SiC in P6₃mc, No. 186, basal Shockley partial with an angle of 90° between its Burgers vector and line direction, 4H polytype, Burgers vector 1/3⟨1-100⟩, line along ⟨11-20⟩, glide plane (0001), core structure: glide set, with the double-period reconstruction, dipole array with cores 19 Å apart by dielectric-dependent r2SCAN hybrid on r2SCAN geometries (remark: not checked against measurements) → total energy per unit length of dislocation line, E_core + E_el + E_SF, C/Si core average 1.429 eV/Å
AlN in P6₃mc, No. 186, perfect a-type screw dislocation in the basal plane, Burgers vector 1/3⟨11-20⟩, line along ⟨11-20⟩, core structure: glide set, reconstructed with a double period, dipole array with cores 15 Å apart by dielectric-dependent r2SCAN hybrid on r2SCAN geometries (remark: not checked against measurements) → total dislocation energy per unit length, core plus elastic 2.124 eV/Å
ZnSe in F-43m, Frank partial of vacancy type, Burgers vector 1/3⟨111⟩, line along ⟨110⟩, fault plane (111), lowest core structure found, dipole array with cores 17 Å apart by HSE06 on r2SCAN geometries (remark: not checked against measurements; a split core, whose energy depends on the cell) → total energy per unit length of dislocation line, E_core + E_el + E_SF, Se/Zn core average 0.834 eV/Å
ZnTe in F4̄3m, No. 216, Shockley partial of 90° character, b = 1/6⟨112⟩, line direction ⟨110⟩, slip plane (111), lowest-energy core found, periodic dislocation dipole, core separation 20 Å by HSE06 on r2SCAN geometries (remark: not checked against measurements; the cell has little or no gap, so it may not be converged) → total energy per unit length of dislocation line, E_core + E_el + E_SF, Te/Zn core average 0.449 eV/Å
Si in Fd3̄m, No. 227, interstitial Frank partial, Burgers vector 1/3⟨111⟩, line along ⟨110⟩, fault plane (111), core structure: 5/7 ring, with every atom fourfold, dipole array with cores 19 Å apart by HSE06 on r2SCAN geometries (remark: not checked against measurements) → E_core + E_el + E_SF per unit length of dislocation 1.091 eV/Å